[r2SCAN] monoclinic intermetallic Au₄Zn(13-2) slab (space group No. 12): WF = 5.1 eV
[r2SCAN] orthorhombic samarium gold silicide SmAu₄Si₂(130) slab (space group No. 65): WF = 4.4 eV
[r2SCAN] tetragonal intermetallic Ti₃NbTc₄(102) slab (space group No. 139): WF = 3.9 eV
[PBEsol] Ta5CuAu4 (space group Cmmm), (010) surface: WF = 4.8 eV
[r2SCAN] Th2GeTe (space group R-3m), (10-17) surface: WF = 3.4 eV
[r2SCAN] trigonal scandium mercury boride Sc₂HgB₃(0001) slab (space group No. 164): WF = 4.3 eV
[r2SCAN] orthorhombic potassium titanium oxide K₂Ti₅O₁₀(001) slab (space group No. 63): WF = 1.2 eV
[r2SCAN] tetragonal intermetallic Mg₄Au₅Hg₂(001) slab (space group No. 139): WF = 4.3 eV